First-principles data

formula	symmetry	method	modulus of rigidity (G) [GPa]	modulus of elasticity in tension [GPa]
Mn2GaCr3Se8	R-3m	r²SCAN	30	79
Mg(BF4)2	P-3m1	r²SCAN	23	55
HfBi	P4/nmm	r²SCAN+D4	21	54
Hf3Ti2TaN6	R3m	r²SCAN	188	463
La3AuIn2	P-3m1	r²SCAN	9	25
Mg2Zr6CN7	Fm-3m	r²SCAN	178	428
Ba6SrBi3F8	Pbam	r²SCAN+rVV10	22	56
LiTcGa2	Fm-3m	r²SCAN	48	128
Ta7Mo2Ga3	P4_2/mmc	r²SCAN	59	162
Ac2Cu2O5	Pbam	r²SCAN+U	66	170
Hg2Zn3Se5	C2	r²SCAN+rVV10	22	58
Ti2WC3	C2/m	r²SCAN	220	533
Co6Ni8CuGa	I4/mmm	r²SCAN	89	233
Ba2MnO3	C2/c	r²SCAN+U	36	93
LaBiO2Te	Cmcm	r²SCAN	37	95
Ti2Ge	P-62m	r²SCAN	81	205
Ta2CoNi4	C2/m	GGA-PBEsol	97	257
NaY2Hf4C2N5	R-3m	r²SCAN	112	274
LiTi2CO2	P-3m1	r²SCAN	117	285
BaW6O12	R-3	r²SCAN	79	195
Ti2B3O8	C2	r²SCAN+U	132	334
Al5(SH)S7	P1	r²SCAN	24	59
Zn2W3O8	R-3m	r²SCAN+U	77	201
CdSi7P2	I-4m2	r²SCAN+rVV10	53	134
MgAl2SnS5	P-3m1	r²SCAN+rVV10	19	49
ZnBe4Te5	R3m	r²SCAN+rVV10	38	93
realgar (As4S4)	P21/c	r²SCAN+rVV10	9	22
La2ZnGaSiAsO2	R3m	r²SCAN	41	107
Zr2BeBN	R3m	GGA-PBEsol	178	419
Na2SeO4	Fddd	r²SCAN+rVV10	23	60
CaFeF5	C2/c	r²SCAN+U	33	88
Y5SiTe5	C2/m	r²SCAN+rVV10	35	87